First-principles data

With DFT (r2SCAN), we obtain for an O atom (bonded to 2 In and 1 Zn; 3.32 Å from the defect) at an O vacancy with one H 2.7 Å away (charge -1; as H on metal; the missing O was bonded to 3 In and 1 Zn; the metals nearest to the vacant site are In at 1.5 Å, In at 2.1 Å, Zn at 2.2 Å, In at 2.4 Å and In at 3.7 Å) in amorphous In-Zn-O with In:Zn = 2:1 (remark: such values missed their lab check; a learned potential made the glass; it may ionize in a larger cell; metals trap two of the electrons, and in HSE06 such forms are almost never as stable as charge +1) a quadrupole coupling C_Q of ¹⁷O of 5.15 MHz and a field-gradient asymmetry η of 0.46. With DFT (r2SCAN), we obtain for an O atom (bonded to 1 In, 1 Ga and 2 Zn; 3.94 Å from the defect) at interstitial H (charge -1; as a hydroxyl; nearest metals Zn at 2.5 Å, In at 2.7 Å, In at 2.8 Å, In at 3.0 Å and Zn at 3.1 Å) in In-Ga-Zn oxide (amorphous, 2:1:2 metal atomic ratio) (remark: such values missed their lab check; a learned potential made the glass; metals trap two of the electrons, and in HSE06 such forms are almost never as stable as charge +1; includes a lasting rearrangement of the glass) a quadrupole coupling C_Q of ¹⁷O of 1.56 MHz and a field-gradient asymmetry η of 0.68. Calculations on an O atom (bonded to 1 Ga and 2 Zn at 1.80 to 1.92 Å) in amorphous Ga-Zn oxide (Ga:Zn = 2:1) (defect-free, quenched sample 6) with DFT (r2SCAN) (remark: such values missed their lab check; a learned potential made the glass) yield a quadrupole coupling C_Q of ¹⁷O of 5.71 MHz and a field-gradient asymmetry η of 0.63. With DFT (r2SCAN), we obtain for an O atom (bonded to 3 Ga; 3.44 Å from the defect) at an O vacancy (charge 0; the missing O was bonded to 2 Ga; nearest metals Ga at 1.7 Å, Ga at 1.7 Å, Zn at 2.7 Å, Ga at 2.9 Å and Zn at 3.1 Å) in In-Ga-Zn oxide (amorphous, 1:4:1 metal atomic ratio) (remark: such values missed their lab check; a learned potential made the glass) a quadrupole coupling C_Q of ¹⁷O of 3.30 MHz and a field-gradient asymmetry η of 0.34. With LAK on r²SCAN geometries, we obtain for an O atom (bonded to 3 Ga; 2.95 Å from the defect) at interstitial H (charge -1; as H on metal; nearest metals Zn at 1.6 Å, Zn at 1.8 Å, Ga at 3.2 Å, Ga at 3.4 Å and Zn at 3.5 Å) in amorphous Ga-Zn-O with Ga:Zn = 1:2 (remark: such values missed their lab check; a learned potential made the glass; usually not the lowest form at this charge; includes a lasting rearrangement of the glass) a quadrupole coupling C_Q of ¹⁷O of 4.45 MHz. With HSE06 on r²SCAN geometries, we obtain for an O atom (bonded to 2 In and 1 Ga; 3.02 Å from the defect) at an O vacancy holding one H (charge -1; as H on metal; the missing O was bonded to 2 In, 1 Ga and 1 Zn; nearest metals Zn at 1.9 Å, In at 2.3 Å, In at 2.3 Å, Ga at 2.5 Å and In at 3.4 Å) in In-Ga-Zn oxide (amorphous, 1:2:1 metal atomic ratio) (remark: such values missed their lab check; a learned potential made the glass; it may ionize in a larger cell; metals trap two of the electrons, and in HSE06 such forms are almost never as stable as charge +1) a quadrupole coupling C_Q of ¹⁷O of 3.45 MHz. Calculations on an O atom (bonded to 2 In and 1 Ga; 3.44 Å from the defect) at an O vacancy holding one H (charge -1; as H on metal; the missing O was bonded to 1 In and 2 Ga; nearest metals Ga at 1.7 Å, In at 1.8 Å, Ga at 2.2 Å, Ga at 3.2 Å and Ga at 3.3 Å) in amorphous In-Ga-O with In:Ga = 1:5 with DFT (r2SCAN) (remark: such values missed their lab check; a learned potential made the glass; metals trap two of the electrons, and in HSE06 such forms are almost never as stable as charge +1; the sign means little, as η is near 1) yield a quadrupole coupling C_Q of ¹⁷O of 4.04 MHz and a field-gradient asymmetry η of 0.92. Calculations on an O atom (bonded to 3 In and 1 Ga; 2.96 Å from the defect) at an O vacancy holding one H (charge -1; as H on metal; the missing O was bonded to 1 In, 1 Ga and 1 Zn; nearest metals In at 1.7 Å, Ga at 1.8 Å, Ga at 2.7 Å, Ga at 3.1 Å and In at 3.7 Å) in amorphous In-Ga-Zn oxide (In:Ga:Zn = 3:2:1) with LAK on r²SCAN geometries (remark: such values missed their lab check; a learned potential made the glass; metals trap two of the electrons, and in HSE06 such forms are almost never as stable as charge +1; includes a lasting rearrangement of the glass) yield a quadrupole coupling C_Q of ¹⁷O of -2.26 MHz. With HSE06 on r²SCAN geometries, we obtain for an O atom (bonded to 1 In and 3 Zn; 2.47 Å from the defect) at an O vacancy holding one H (charge +1; as H on metal; the missing O was bonded to 1 Ga and 2 Zn; nearest metals Ga at 1.8 Å, Zn at 1.9 Å, Zn at 2.1 Å, Zn at 2.9 Å and Ga at 3.3 Å) in In-Ga-Zn oxide (amorphous, 2:1:3 metal atomic ratio) (remark: such values missed their lab check; a learned potential made the glass) a quadrupole coupling C_Q of ¹⁷O of 1.66 MHz. Calculations on an O atom (bonded to 2 In and 2 Zn; 3.33 Å from the defect) at an O vacancy (charge +2; the missing O was bonded to 1 In, 2 Ga and 1 Zn; nearest metals In at 1.9 Å, Ga at 2.2 Å, Zn at 2.2 Å, Ga at 2.3 Å and Zn at 2.9 Å) in In-Ga-Zn oxide (amorphous, 2:1:1 metal atomic ratio) with HSE06 on r²SCAN geometries (remark: such values missed their lab check; a learned potential made the glass) yield a quadrupole coupling C_Q of ¹⁷O of 3.52 MHz. Calculations on an O atom (bonded to 3 Ga; 3.63 Å from the defect) at an O vacancy holding two H (charge 0; as two H on metals; the missing O was bonded to 3 Ga; nearest metals Ga at 1.9 Å, Ga at 2.2 Å, Ga at 2.6 Å, Ga at 2.7 Å and Ga at 2.9 Å) in Ga2O3 with an amorphous structure with HSE06 on r²SCAN geometries (remark: such values missed their lab check; a learned potential made the glass) yield a quadrupole coupling C_Q of ¹⁷O of 5.57 MHz. Calculations on an O atom (bonded to 2 In and 2 Zn at 2.05 to 2.12 Å) in amorphous In-Zn-O with In:Zn = 1:1 (defect-free, quenched sample 5) with HSE06 on r²SCAN geometries (remark: such values missed their lab check; a learned potential made the glass) yield a quadrupole coupling C_Q of ¹⁷O of -3.18 MHz.